Compound, Space group, Theory, Result, experiment
PbSiC2, P3m1, DFT-PBEsol, mass density 7.72 g/cc; energy above the convex hull of competing phases 983 meV atom⁻¹, -
CaY7Si8Te24, P312, r2SCAN+rVV10, mass density 4.98 g/cc; energy above the convex hull of competing phases 28 meV atom⁻¹; crystal binding energy relative to isolated atoms 4.15 eV per atom; DOS at the Fermi level 0.31 per eV per atom, -
Ba2SnTe4, P21/m, r2SCAN+rVV10, mass density 5.43 g/cc; energy above the convex hull of competing phases 37 meV atom⁻¹; crystal binding energy relative to isolated atoms 3.84 eV per atom, -
CdCl2·H2O, C2/m, r2SCAN+rVV10, mass density 3.34 g/cc; energy above the convex hull of competing phases 51 meV atom⁻¹; crystal binding energy relative to isolated atoms 3.11 eV per atom, -
LiCa3SbO6, R-3c, DFT (r2SCAN), mass density 4.16 g/cc; energy above the convex hull of competing phases -18 meV atom⁻¹; crystal binding energy relative to isolated atoms 5.15 eV per atom, -
Ti2ReNi2Ga, P-3m1, DFT (r2SCAN), mass density 9.69 g/cc; energy above the convex hull of competing phases 39 meV atom⁻¹; crystal binding energy relative to isolated atoms 5.33 eV per atom; DOS at the Fermi level 0.75 per eV per atom, -
GeTe3, P-3m1, r2SCAN+rVV10, mass density 6.64 g/cc; energy above the convex hull of competing phases 100 meV atom⁻¹; crystal binding energy relative to isolated atoms 2.83 eV per atom; DOS at the Fermi level 0.53 per eV per atom, -
Ba3AuO4, I4/mmm, r2SCAN+rVV10, mass density 7.22 g/cc; energy above the convex hull of competing phases 51 meV atom⁻¹; crystal binding energy relative to isolated atoms 4.99 eV per atom, -
AgHgVO4, P2_1/c, DFT (r2SCAN), mass density 6.91 g/cc; energy above the convex hull of competing phases 8 meV atom⁻¹; crystal binding energy relative to isolated atoms 4.21 eV per atom, -
GeSi8C9, P6_3cm, r2SCAN+rVV10, mass density 3.57 g/cc; energy above the convex hull of competing phases 39 meV atom⁻¹; crystal binding energy relative to isolated atoms 6.47 eV per atom, -
β-Gd2B4O9, -, DFT (r2SCAN), mass density 5.88 g/cc; energy above the convex hull of competing phases -2 meV atom⁻¹; crystal binding energy relative to isolated atoms 6.93 eV per atom, -
zinc blende scandium phosphide, -, r2SCAN+rVV10, mass density 2.45 g/cc; crystal binding energy relative to isolated atoms 5.01 eV per atom, "ScP (Fm-3m): cohesive energy = 1062 kJ/mol (heats of formation); ScP (NaCl type, Fm-3m): density = 3.365 g/cm³ (powder, x-ray density)"
CsIr4Al3Sb, P4/nmm, r2SCAN+rVV10, mass density 10.90 g/cc; energy above the convex hull of competing phases 32 meV atom⁻¹; crystal binding energy relative to isolated atoms 5.81 eV per atom; DOS at the Fermi level 0.16 per eV per atom, -
CoAl3O6, R3, DFT (r2SCAN), mass density 4.60 g/cc; energy above the convex hull of competing phases 24 meV atom⁻¹; crystal binding energy relative to isolated atoms 6.04 eV per atom, -
Ca4Ag4BAs3S12, R3, DFT (r2SCAN), mass density 3.31 g/cc; energy above the convex hull of competing phases 16 meV atom⁻¹; crystal binding energy relative to isolated atoms 3.88 eV per atom, -
Mg3FeO4, I4/mmm, r2SCAN+U, mass density 4.18 g/cc; energy above the convex hull of competing phases 14 meV atom⁻¹, -